1. AgPdF6 (Cc): r²SCAN and HSE06 centre of the most intense infrared absorption band 554 1/cm, IR intensity of the most intense mode 463 km/mol, summed IR intensity ΣI_IR 2200 km/mol, maximum polar-mode LO frequency ω_LO 644 1/cm
2. KGeON (Pca2_1), evaluated at temperature T = 300 K: DFT (r2SCAN) cutoff frequency for 50% of the phonon heat transport 60 1/cm, cutoff frequency for 90% of the phonon heat transport 301 1/cm
3. ZrMo2O8 (Pmn21), holes: r²SCAN with spin–orbit coupling maximum S²σ/τ at 300 K 12 ×10¹⁰ W/(m K² s), maximum S²σ/τ at 600 K 14 ×10¹⁰ W/(m K² s), maximum S²σ/τ at 900 K 14 ×10¹⁰ W/(m K² s)
4. Ba2AlRuO6 (Fm-3m), evaluated at temperature T = 300 K: DFT (r2SCAN) cubic-to-harmonic force ratio in percent at classical thermal displacements 16, percent of heat-carrying phonon scattering due to four-phonon processes 5, percentage of κ_lat carried by phonon coherences 5
5. Mg3ZnTe4 (P-43m): r²SCAN and r²SCAN+rVV10 static relative permittivity 8.0
6. Mg2TaN3 (Cmc2_1): DFT (r2SCAN) (remark: signs depend on the cell's orientation) piezoelectric stress coefficient e15 -0.17 C m⁻², piezoelectric stress coefficient e24 -0.21 C m⁻², piezoelectric stress coefficient e31 -0.38 C m⁻², piezoelectric stress coefficient e32 -0.53 C m⁻², piezoelectric stress coefficient e33 1.56 C m⁻²
7. CaCoN (P42/mmc), at 600 K: DFT (r2SCAN) cubic-to-harmonic force ratio in percent at classical thermal displacements 23, percent of heat-carrying phonon scattering due to four-phonon processes 12, percentage of κ_lat carried by phonon coherences 4
8. tr3-calcium disilicide: r²SCAN with spin–orbit coupling (remark: The undoped crystal's own electrons and holes change the coefficient by 10 μV/K or more up to 10²⁰ per cm³ at 300 K, up to 10²¹ at 600 K and up to 10²¹ at 900 K, and the second set's often at heavier doping and lower temperature too. Those values, of which some even have their sign reversed, hang on the overlap, and on giving electrons and holes the same relaxation time. r2SCAN can close a real gap) S_undoped(300 K) -35 μV/K, S_undoped(600 K) -53 μV/K, S_undoped(900 K) -61 μV/K